Computed values

[r2SCAN+rVV10] HfO2(-111) (monoclinic, hydroxylated, 2.3 terminal OH nm⁻² + 2.3 bridging OH nm⁻²), surface O atom (bonded to H and Hf, and to Ti of the adsorbate; accepting an H bond from O; 0.1 Å above the adsorbate-free surface's top heavy atom) beside intact adsorbed Ti(OiPr)4, 0.57 nm⁻² coverage: internuclear distance of the oxygen-hydrogen bond = 0.96 Å, internuclear distance of the oxygen-hafnium bond = 2.08 Å, oxygen–titanium bond distance to the adsorbate = 2.20 Å, H···A distance as acceptor A in O–H···A = 2.29 Å